Computed values

[PBEsol] YHfIr₂ [P4/mmm], Na incorporated on the Hf sublattice (Na_Hf), site fraction 1/8: mean density of states in a window of roughly ±0.4 eV centred on EF = 0.463 states/eV per atom
[PBEsol] LiSrZnF6 [P312], (11-20) surface, 7.7 Å film: work function = 8.6 eV
[SCAN+rVV10] Li₃CeBi₂ (10-10) surface [P-3m1], 12.1 Å thick: ionisation energy = 3.9 eV
[HISS] Mo₂AlC [R3m]: mean density of states in a window of roughly ±0.2 eV centred on EF = 0.365 states/eV per atom, Fermi velocity averaged over the Fermi surface = 6.140 10⁵ m/s
[r2SCAN] Y5PtZn4 [P4/mmm], (101) surface, 6.9 Å film: surface energy = 1.3 J/m^2
[PBEsol] Pd20Te7 [R-3]: mean density of states in a window of roughly ±0.4 eV centred on EF = 0.452 states/eV per atom
[PBEsol] Sc4C2Bi [R-3m], W substituting for Sc (site 2 of 2), 25% W: mean density of states in a window of roughly ±0.4 eV centred on EF = 0.629 states/eV per atom
[PBEsol] YCuSb₂ [P4/nmm]: formation enthalpy = -0.7 eV/atom